compound & space group & method & volume [Å³ per atom] \\
\hline
La4PdZn & P4/mcc & r²SCAN & 30.3 \\
orthorhombic TiFeNiRh intermetallic & Pmmm, No. 47 & r²SCAN & 12.8 \\
orthorhombic Mg₂Ag₃Al intermetallic & Cmcm, No. 63 & r²SCAN & 17.6 \\
monoclinic palladium platinum boride (PdPt₅B₃) & C2/m, No. 12 & r²SCAN & 13.3 \\
LaPd2In5 & Immm & r²SCAN & 23.0 \\
CrP2S7 & C2 & r²SCAN+rVV10 & 24.3 \\
cubic MgPd₂Sn intermetallic & Fm3̄m, No. 225 & r²SCAN & 16.7 \\
Sc2NiPdSb2 & Pm & r²SCAN & 20.0 \\
NH4AuBr3 & Pmc21 & r²SCAN+rVV10 & 17.6 \\
cubic francium scandium indium fluoride (Fr₂ScInF₆) & Fm3̄m, No. 225 & r²SCAN & 20.7 \\
CsKPtF6 & P-31c & r²SCAN & 22.2 \\
RbAuBr6 & P-1 & r²SCAN+rVV10 & 32.9 \\